Simulation summary

MgInAlTe4 in I-4 by HSE → calculated minimum direct energy gap 2.38 eV, calculated SOC-corrected band gap 1.90 eV